First-principles data

NaCaF4 (C2/m) by r²SCAN → magnetisation 0.15 T
Fe2IrGa (F-43m, #216) by r²SCAN → magnetisation 1.30 T, spin polarisation at Fermi level -45 %
PuPdPH (P-6m2, #187) by r²SCAN → magnetisation 0.024 T, spin polarisation at Fermi level -16 %
Na3Th(CO3)4 (R32, #155) by r²SCAN → magnetisation 0.047 T